DFT results

We ran RPBE//r²SCAN+rVV10 on the reaction PH* → P* + H* (decomposition of an adsorbed fragment; the group's H moves to a surface Ge atom that is bonded to its site) bridging neighbouring atoms of two dimers in one row (Ge and Ge) on otherwise clean 1 ML Ge/Si(001)-(2×1) (in-plane supercell area 2.36 nm²) (remark: not checked against measurements; other bonds change too; the path was followed in a higher electronic state; the surface rearranged as it relaxed) and found that its E_rxn is 0.18 eV.
We ran optB88-vdW//rev-vdW-DF2 on the elementary step SiFI* → SiI* + F* over the silicon-terminated (021) facet of C49-phase TiSi2 (axis convention a < c < b) (remark: not checked against measurements) and found that its reaction energy for separately adsorbed reactants and products is -0.16 eV.
When the reaction BHF* → BH* + F* on Ir(211) is calculated with r²SCAN+rVV10//rev-vdW-DF2 (remark: not checked against measurements), the reaction energy for separately adsorbed reactants and products is -0.40 eV.
When the surface reaction CH2_ads → CH_ads + H_ads on single-crystal Ni(111) is calculated with RPBE//rev-vdW-DF2 (remark: not checked against measurements), the reaction energy for separately adsorbed reactants and products is -0.33 eV.
When the reaction [C6H15O3Si]* + HfI4 → I* + [C6H15O3Si]HfI3* at a full inhibitor layer of trimethoxy(propyl)silane (bound by Si(nPr)(OMe)3 → SiC6H15O3* + ½ H2; 1.9 per nm²) on clean Ru(0001) (in-plane cell area 1.57 nm²) is calculated with rev-vdW-DF2//r²SCAN+rVV10 (remark: not checked against measurements; other bonds change too), the adsorbed-product state energy with respect to the isolated reactants is -2.76 eV.
When the reaction cyclo[C(CH2CH3)CH2CH2CHCH]* → EtCpH* + H* on Al/Co-terminated CoAl(110) (EtCpH: 1-ethylcyclopentadiene) is calculated with r²SCAN+rVV10//rev-vdW-DF2 (remark: not checked against measurements; the slab's lower magnetic state isn't used), the reaction energy for separately adsorbed reactants and products is -0.88 eV.
We ran r²SCAN+rVV10 on the ligand transfer F* + AlCl(CH3)2 → CH3* + AlFCl(CH3), which hands CH3 to a top Hf atom (originally bonded to 5 F and 3 O; already with 1 CH3 in place of as many F) on surface-fluorinated monoclinic HfO2(-111) (F coverage: 18.3 atoms/nm²) (1.31 nm² slab cell) (remark: not checked against measurements; a surface atom is also pulled from its site; the product has a lower form; the starting surface has a lower form; the surface is metastable, as it has a lower form) and found that its reaction energy from the separated reactants to the separated products is 1.34 eV and its energy of the desorbed gaseous product relative to its adsorbed state is 2.37 eV.
We ran optB88-vdW//rev-vdW-DF2 on surface decomposition of SiClI* to SiI* + Cl* on the Si termination of CoSi2(111) (remark: not checked against measurements) and found that its reaction energy for separately adsorbed reactants and products is 0.16 eV.
We ran r²SCAN+rVV10//rev-vdW-DF2 on the surface step BH3* + I* → BH2* + HI* on the (321) face of molybdenum (remark: not checked against measurements) and found that its reaction energy for separately adsorbed reactants and products is 2.01 eV.
We ran ωB97M-V//r²SCAN+rVV10 on the reaction [C4H10N]H* + Ru(EtCp)2 → [C4H10N]Ru(EtCp)* + EtCpH (Ru(EtCp)2 = bis(ethylcyclopentadienyl)ruthenium) at a full inhibitor layer of butylamine (bound by BuNH2 → C4H11N*; 1.7 per nm²) on amorphous Si3N4 with 4.3 NH2 and 4.3 NH per nm² (1.16 nm² cell) (remark: not checked against measurements; its edge-sharing tetrahedra may be unusually reactive; one patch of a glass that a learned potential made; other bonds change too; the slab has a lower form) and found that its reaction energy from the separated reactants to the separated products is 1.08 eV.
When the reaction AlI3* + ScBr3* → AlBrI3* + ScBr2* on the Al/Sc-terminated Al3Sc(111) surface is calculated with RPBE//rev-vdW-DF2 (remark: this method puts whole depositions too far uphill), the reaction energy for separately adsorbed reactants and products is 1.33 eV.
When the reaction CH2N(C)CHC* → CH2NC* + CHC* on Ni-terminated δ-Ni2Si(100) (axes b < a < c) is calculated with optB88-vdW//rev-vdW-DF2 (remark: not checked against measurements), the reaction energy for separately adsorbed reactants and products is -0.56 eV.